{"compound": "Sc0.5Mn0.5S", "space_group": "Fm-3m", "system": "random alloy", "method": "r2SCAN", "atomic volume [Å³ per atom]": 17.5}
{"compound": "SnP2O3Cl8", "space_group": "P-1", "system": "(100) slab, Cl-terminated, with Cl and Cl beneath", "method": "r2SCAN+rVV10", "shift of the outer Cl atoms toward the vacuum, relative to the slab midplane [Å]": 0.03}